With PBE, we obtain for AlFe2BiO6 (R3) (+2.4% shear, axes [1-100] and [0001]) a largest spin moment on one atom of 3.709 μB, an energy relative to the unstrained cell of 1.063 meV/atom and a shear stress of 1.250 GPa.
With PBE, we obtain for Mg5Ni9P7 (P-6) a largest spin moment on one atom of 0.000 μB.
Calculations on In3Zn6Co2K (P6/mmm) with PBE yield a largest spin moment on one atom of 0.440 μB.
With r2SCAN, we obtain for K3Mn2NiO6 (P-1) a largest spin moment on one atom of 3.650 μB.